Computed values

Compound	Symmetry	System	Functional	Remark	Result
CaSF6	C2/m	-	MS2	doubtful: it includes the strain energy of another functional's geometry	E_f -2.1 eV per atom
Sc3TiO	Pm-3m	on the lattice of Sc3SnO	MGGAC	doubtful: differences from other cells or methods may come from unequal k-meshes, smearings or other settings	largest atomic spin magnetic moment 1.364 μ_B
Ni₃AuAl₂	P6/mmm	-	PET-OMat-S (machine-learned potential)	-	K0 127 GPa
TiMoGe	Pnma	-	r²SCAN	-	maximum distance from Ti to its first-shell neighbors 3.053 angstrom
Nb₅MoCo₄	P4/mmm	-	GGA-PBEsol	-	density of electronic states g(E) within roughly 0.2 eV on either side of the Fermi level 1.119 states/eV per atom
FeOI	P2/c	-	BEEF-vdW	-	net magnetic moment μ 0.0 μB/atom
Ni3Co3Ga2	Pmmm	+3.6% biaxial strain in the (001) plane	HSE	doubtful: it relaxed to a cell whose proportions differ from the given one's by over 8%	calculated energy band gap 0.0 eV
YbFeIn₅	P4/mmm	-	r²SCAN	not the ground state; doubtful: two programs disagree under PBEsol	density of electronic states g(E) within roughly 0.2 eV on either side of the Fermi level 0.473 states/eV per atom
Ba₂LuWO₆	P4/mmm	-	MVS	-	density of electronic states g(E) within roughly 0.2 eV on either side of the Fermi level 0.123 states/eV per atom
Ca₂LiAuIn₄	Amm2	-	PET-OMat-S (machine-learned potential)	-	K0 42 GPa
In4Al3NP6	R3m	-	GGA-PBEsol	-	cell volume per atom 22 A^3/atom
NbZr₂C₂	Immm	-	SevenNet-0 (machine-learned potential)	-	E_f -0.7 eV per atom